First-principles data

[r²SCAN+U shifted to the HSE06 gap] Sr₃Cr₂MoO₉ (P3̄m1, no. 164): theoretical onset above band gap = 0.33 eV, onset of direct absorption at 10 per μm = 2.89 eV, direct absorption at 589 nm = 0.00 per μm, efficiency of an ideal solar cell 0.5 μm thick by direct absorption = 8.8 %
[r²SCAN shifted to the HSE06 gap + SOC] RbNaPb2As2 (P3m1): theoretical onset above band gap = 0.09 eV, onset of direct absorption at 10 per μm = 1.51 eV, direct absorption at 589 nm = 27 per μm, efficiency of an ideal solar cell 0.5 μm thick by direct absorption = 6.5 %
[r²SCAN+rVV10 shifted to the HSE06 gap] RbAgMnSe2 (Cmme): theoretical onset above band gap = 0.06 eV, onset of direct absorption at 10 per μm = 3.03 eV, direct absorption at 589 nm = 0.00 per μm, efficiency of an ideal solar cell 0.5 μm thick by direct absorption = 7.8 %
[r²SCAN shifted to the HSE06 gap] BaMn₂PN (Cmcm, no. 63): theoretical onset above band gap = 0.09 eV, onset of direct absorption at 10 per μm = 1.85 eV, direct absorption at 589 nm = 25 per μm, efficiency of an ideal solar cell 0.5 μm thick by direct absorption = 29.3 %
[r²SCAN shifted to the HSE06 gap] ZnSe (zinc monoselenide) (P6₃mc, no. 186): theoretical onset above band gap = 0.03 eV, onset of direct absorption at 10 per μm = 3.75 eV, direct absorption at 589 nm = 0.00 per μm, efficiency of an ideal solar cell 0.5 μm thick by direct absorption = 12.9 %
[r²SCAN+rVV10 shifted to the HSE06 gap] CsNa2Bi (Pmmn): theoretical onset above band gap = 0.26 eV, onset of direct absorption at 10 per μm = 1.81 eV, direct absorption at 589 nm = 18 per μm, efficiency of an ideal solar cell 0.5 μm thick by direct absorption = 12.2 %
[r²SCAN shifted to the HSE06 gap] Li₃SrTcN₃ (R3̄, no. 148): theoretical onset above band gap = 0.06 eV, onset of direct absorption at 10 per μm = 1.72 eV, direct absorption at 589 nm = 17 per μm, efficiency of an ideal solar cell 0.5 μm thick by direct absorption = 28.2 %
[r²SCAN+rVV10 shifted to the HSE06 gap] K₃Sr₂PaTe₆ (C2/m, no. 12): theoretical onset above band gap = 0.20 eV, onset of direct absorption at 10 per μm = 2.62 eV, direct absorption at 589 nm = 0.00 per μm, efficiency of an ideal solar cell 0.5 μm thick by direct absorption = 13.0 %
[r²SCAN+rVV10 shifted to the HSE06 gap] ordered Cs₀.₅Rb₁.₅CuAs (Pm, no. 6): theoretical onset above band gap = 0.32 eV, onset of direct absorption at 10 per μm = 2.48 eV, direct absorption at 589 nm = 1.5 per μm, efficiency of an ideal solar cell 0.5 μm thick by direct absorption = 20.2 %
[r²SCAN+rVV10 shifted to the HSE06 gap] Tl₃Sr₂PaSe₆ (C2/m, no. 12): theoretical onset above band gap = 0.60 eV, onset of direct absorption at 10 per μm = 3.15 eV, direct absorption at 589 nm = 0.00 per μm, efficiency of an ideal solar cell 0.5 μm thick by direct absorption = 6.3 %
[r²SCAN+rVV10 shifted to the HSE06 gap] Cs2Se2 (Pbam): theoretical onset above band gap = 0.40 eV, onset of direct absorption at 10 per μm = 2.89 eV, direct absorption at 589 nm = 0.00 per μm, efficiency of an ideal solar cell 0.5 μm thick by direct absorption = 8.9 %
[r²SCAN shifted to the HSE06 gap] Na₂UZrN₄ (P2/m, no. 10): theoretical onset above band gap = 0.19 eV, onset of direct absorption at 10 per μm = 2.99 eV, direct absorption at 589 nm = 0.00 per μm, efficiency of an ideal solar cell 0.5 μm thick by direct absorption = 11.4 %
[r²SCAN+rVV10 shifted to the HSE06 gap] BaAg₂Te₂ (P3̄m1, no. 164): theoretical onset above band gap = 0.08 eV, onset of direct absorption at 10 per μm = 2.60 eV, direct absorption at 589 nm = 2.9 per μm, efficiency of an ideal solar cell 0.5 μm thick by direct absorption = 24.0 %
[r²SCAN+rVV10 shifted to the HSE06 gap] C22H30CdCl2N10O6S2 (P-1): theoretical onset above band gap = 0.08 eV, onset of direct absorption at 10 per μm = 2.82 eV, direct absorption at 589 nm = 0.00 per μm, efficiency of an ideal solar cell 0.5 μm thick by direct absorption = 6.9 %
[r²SCAN+rVV10 shifted to the HSE06 gap] CuS₂Cl (P2₁/c, no. 14): theoretical onset above band gap = 0.04 eV, onset of direct absorption at 10 per μm = 2.10 eV, efficiency of an ideal solar cell 0.5 μm thick by direct absorption = 24.3 %
[r²SCAN+U+rVV10 shifted to the HSE06 gap] Cs2CuMnCl6 (P4/nmm): theoretical onset above band gap = 0.13 eV, onset of direct absorption at 10 per μm = 1.86 eV, direct absorption at 589 nm = 22 per μm, efficiency of an ideal solar cell 0.5 μm thick by direct absorption = 25.1 %
[r²SCAN shifted to the HSE06 gap] AgAsS₂ (C2/c, no. 15): theoretical onset above band gap = 0.12 eV, onset of direct absorption at 10 per μm = 2.76 eV, direct absorption at 589 nm = 0.00 per μm, efficiency of an ideal solar cell 0.5 μm thick by direct absorption = 11.1 %
[r²SCAN shifted to the HSE06 gap] PdPtS₂ (Pmna, no. 53): theoretical onset above band gap = 0.17 eV, onset of direct absorption at 10 per μm = 2.25 eV, direct absorption at 589 nm = 2.6 per μm, efficiency of an ideal solar cell 0.5 μm thick by direct absorption = 26.7 %
[r²SCAN+rVV10 shifted to the HSE06 gap] CsRbGeSe3 (C2/m): theoretical onset above band gap = 0.30 eV, onset of direct absorption at 10 per μm = 3.43 eV, direct absorption at 589 nm = 0.00 per μm, efficiency of an ideal solar cell 0.5 μm thick by direct absorption = 5.6 %
[r²SCAN shifted to the HSE06 gap] LiCr₅Se₈ (Cm, no. 8): theoretical onset above band gap = 0.19 eV, onset of direct absorption at 10 per μm = 1.55 eV, direct absorption at 589 nm = 29 per μm, efficiency of an ideal solar cell 0.5 μm thick by direct absorption = 26.5 %
[r²SCAN shifted to the HSE06 gap] Ba₃PaPu₂O₉ (C2/m, no. 12): theoretical onset above band gap = 0.00 eV, onset of direct absorption at 10 per μm = 0.92 eV, efficiency of an ideal solar cell 0.5 μm thick by direct absorption = 18.3 %
[r²SCAN+rVV10 shifted to the HSE06 gap] RaTlBi (P3m1, no. 156): theoretical onset above band gap = 0.12 eV, onset of direct absorption at 10 per μm = 1.02 eV, direct absorption at 589 nm = 44 per μm, efficiency of an ideal solar cell 0.5 μm thick by direct absorption = 26.1 %
[r²SCAN+rVV10 shifted to the HSE06 gap] Tl₂GeS₃ (P1̄, no. 2): theoretical onset above band gap = 0.39 eV, onset of direct absorption at 10 per μm = 2.91 eV, direct absorption at 589 nm = 0.00 per μm, efficiency of an ideal solar cell 0.5 μm thick by direct absorption = 9.7 %
[r²SCAN shifted to the HSE06 gap] Na₂Cu₂PoO₆ (C2/m, no. 12): theoretical onset above band gap = 0.28 eV, onset of direct absorption at 10 per μm = 3.12 eV, direct absorption at 589 nm = 0.00 per μm, efficiency of an ideal solar cell 0.5 μm thick by direct absorption = 10.6 %